First-principles data

[optB88-vdW//rev-vdW-DF2] RhCl* on O-precovered Rh(211), 7.5 O nm⁻², in-plane cell area 1.07 nm² (remark: the same calculation in rev-vdW-DF2 missed its lab check on clean surfaces; the layer rearranges into a higher form than its reference, and a lower one may exist): formation energy relative to Rh(s), HCl(g) and H2(g) = -0.60 eV, change in adsorbate binding energy from the clean surface (positive = weakened, negative = strengthened) = 0.59 eV